DFT results

La₂Pd₄PtSn₃ in #115 by r²SCAN → mean Bader charge (La) 1.62 e, mean Bader charge (Pd) -0.75 e, mean Bader charge (Pt) -0.89 e, mean Bader charge (Sn) 0.21 e
Na₂AcNpO₆ in #14 by r²SCAN → field gradient Vzz (Na) -0.88 ×10²¹ V/m², field gradient's asymmetry (Na) 0.31, quadrupole coupling size (Na) 2.22 MHz, highest NQR line (Na) 1.13 MHz, field gradient Vzz (Ac) -29.1 ×10²¹ V/m², field gradient's asymmetry (Ac) 0.70
Ag₂CdSiSe₄ in #121 by r2SCAN+rVV10 shifted to the HSE06 gap → refractive index at long wavelengths 2.61, electronic permittivity 6.80, refractive index at 589 nm 2.85, birefringence at long wavelengths 0.044, birefringence at 589 nm 0.208, onset of direct absorption at 1 per μm 1.51 eV
Cr₃Rh in #223 by r²SCAN → plasma frequency 2.24 eV, rms Fermi velocity 1.56 ×10⁵ m/s, resistivity times mean free path 16.2 ×10⁻¹⁶ Ω m²
Ba2MgAg3Ga4 in P-4m2 by r²SCAN → absorption of a small sphere in water (400 to 700 nm) 29 μm²/μm³, absorption of a small sphere in water (700 to 1350 nm) 4.9 μm²/μm³
cuprous sulfide in #166 by r²SCAN → formation energy -0.15 eV per atom; vs experiment: Cu2S (chalcocite, P21/c): formation enthalpy -79.5 kJ/mol (298.15 K)
BaMn₂FeSi₂O₉ in #5 by HSE → calculated least direct gap 2.21 eV
RaFe₂S₃ in #38 by r²SCAN → energy above hull 0.0 meV/atom, cohesive energy 4.50 eV/atom, density 5.16 g/cm³, formation energy with spin-orbit coupling -1.222 eV/atom